Calculated properties

* Br3 Cs2 I3 Sn1 (space group R3m): HSE06 computed smallest valence-to-conduction band separation at the same k-point 1.29 eV; vs expt.: Br3 Cs2 I3 Sn1 (cubic, Fm-3m): band gap 1.43 eV